Compound; System; Method; Remark; Result
dissociation of adsorbed CH3CH2CH2 into adsorbed CH3CH2CH and adsorbed H on the Ru/Si-terminated (110) surface of CsCl-type RuSi; -; rev-vdW-DF2; not checked against measurements; ΔE_rxn (species adsorbed separately) 0.39 eV
reaction Ni(dmap)* + H* → Ni* + Hdmap* on Si-terminated NiSi2(111); Hdmap: 1-dimethylamino-2-propanol, dmap: 1-dimethylamino-2-propoxide; r2SCAN+rVV10//rev-vdW-DF2; this method puts whole depositions too far uphill; ΔE_rxn (species adsorbed separately) 1.45 eV
CH3C(CH2)N* → CH3C(CH)N* + H* on Mo(321); -; optB88-vdW//rev-vdW-DF2; not checked against measurements; ΔE_rxn (species adsorbed separately) -0.61 eV
TiN(111) with θ(O) = 1 at the next N sites and θ(H) = 1/3 on top of the O; reaction Ru(tmm)(CO)3 → Ru(tmm)(CO)2* + CO (Ru(tmm)(CO)3 = tricarbonyl(trimethylenemethane)ruthenium), 0.93 nm² supercell; r2SCAN+rVV10; not checked against measurements; "ΔE, separated reactants → adsorbed products 0.26 eV; overall reaction energy, separated reactants to separated products 0.51 eV; by-product desorption energy 0.25 eV"
clean (001) surface of C54-type TiSi2; "reaction Hf(NMe2)4 → C8H23HfN4* + H* (by C-H scission; Hf(NMe2)4 = tetrakis(dimethylamido)hafnium) at a full inhibitor layer of acetylacetone (enol) (bound by Hacac → C5H7O2* + H*; 2.6 per nm²), 1.57 nm² supercell"; rev-vdW-DF2//r2SCAN+rVV10; "not checked against measurements; other bonds change too; the slab has a lower form"; ΔE, separated reactants → adsorbed products -0.25 eV
bare Ru(0001) surface; "reaction HfCp(NMe2)3 → C11H22HfN3* + H* (by C-H scission; HfCp(NMe2)3 = (cyclopentadienyl)tris(dimethylamido)hafnium) at a full inhibitor layer of benzaldehyde (bound by benzaldehyde → C7H5O* + ½ H2; 2.5 per nm²), less one molecule per cell,, 1.57 nm² supercell"; rev-vdW-DF2//r2SCAN+rVV10; not checked against measurements; ΔE, separated reactants → adsorbed products -0.70 eV
bare W(110) surface; reaction Si(nBu)(OH)3 → Si(nBu)(OH)2* + OH* (Si(nBu)(OH)3 = butyltrihydroxysilane), 1.13 nm² supercell; RPBE//r2SCAN+rVV10; not checked against measurements; reaction energy to the adsorbed products relative to the separated reactants (annealed surface) -0.61 eV
organosilicate glass (SiCOH) with one methyl group to each Si (modelled as Si22C22O33H66); reaction Si-CH3 + H2O → Si-OH + CH4 of one molecule with one Si-CH3 bond, at one 1.84 Å bond picked as typical, with the attacked Si bonded to 3 O and 1 C, and the leaving C to 3 H and 1 Si at angles of 109°, 112° and 112° to the bond; r2SCAN+rVV10; "this method missed its lab check on reaction energies; the glass is a bond-switching model"; reaction energy E_rxn (w.r.t. the isolated molecule and bare glass, by-product outgassed, negative if downhill) -1.21 eV
Al(CH3)2* + RhCl3* → Al(CH3)2Cl* + RhCl2* on Rh(111); -; RPBE//rev-vdW-DF2; this method puts whole depositions too far uphill; ΔE_rxn (species adsorbed separately) -0.05 eV
OH-terminated amorphous HfO2 (6.7 OH nm⁻²); "reaction O-H* + HfCp2Me2 → O-Hf(C5H5)2Me* + CH4 (HfCp2Me2 = bis(cyclopentadienyl)dimethylhafnium) at a full inhibitor layer of butanethiol (bound by BuSH + OH* → C4H9S* + H2O; 3.3 per nm²), 1.19 nm² supercell"; r2SCAN+rVV10; "not checked against measurements; a surface atom is drawn up, over an unknown barrier; one patch of a glass that a learned potential made; the separated products may be too high"; overall reaction energy, separated reactants to separated products -0.59 eV
CoCl* + H* → Co* + HCl* on Co/Si-terminated CoSi(100); -; optB88-vdW//rev-vdW-DF2; this method puts whole depositions too far uphill; ΔE_rxn (species adsorbed separately) 1.72 eV
CH2CH(CH)O* + O* → CHCH(CH)O* + OH* on Ir(211); -; r2SCAN+rVV10//rev-vdW-DF2; not checked against measurements; ΔE_rxn (species adsorbed separately) -0.15 eV
reaction Co(tmeda)(C2H5)Cl* + H* → Co(tmeda)Cl* + C2H6* on Al/Co-terminated CoAl(110); tmeda: tetramethylethylenediamine; r2SCAN+rVV10//rev-vdW-DF2; "this method puts whole depositions too far uphill; the energy of spin polarization is rev-vdW-DF2's; the program warned about an electronic state; the slab's lower magnetic state isn't used"; ΔE_rxn (species adsorbed separately) -0.52 eV
amorphous SiCN:H dielectric whose H atomic fraction is 39% (represented by Si36N22C28H54); reaction Si-H + H2 → Si-H + H2 of one molecule with one Si-H bond, Si–H 1.5 Å, one bond taken as typical, target Si bearing 1 H, 1 N and 2 C, outgoing H linked to 1 Si; rev-vdW-DF2 on r2SCAN+rVV10 geometries; "the same calculation in r2SCAN+rVV10 missed its lab check on reaction energies; the glass is a bond-switching model; an exchange, so it measures only a rearrangement of the glass"; reaction energy E_rxn (w.r.t. the isolated molecule and bare glass, by-product outgassed, negative if downhill) 0.00 eV
OH-terminated amorphous SiO2 (4.1 OH nm⁻²); "reaction MoOF4 → MoOF3* + F* at a full inhibitor layer of (dimethylamino)trimethylsilane (bound by SiMe3(NMe2) + H* → SiC3H9* + C2H7N; 2.8 per nm²), 1.45 nm² supercell"; rev-vdW-DF2//r2SCAN+rVV10; "not checked against measurements; a product has no bond to the surface, and might desorb; one patch of a glass that a learned potential made; the slab has a lower form"; ΔE, separated reactants → adsorbed products -0.38 eV
OH-terminated amorphous Al2O3 (7.2 OH nm⁻²); reaction HCOOH → O2CH* + H* (by O-H scission), 1.11 nm² supercell; optB88-vdW//r2SCAN+rVV10; "not checked against measurements; one patch of a glass that a learned potential made; the slab has a lower form"; reaction energy to the adsorbed products relative to the separated reactants (annealed surface) -1.46 eV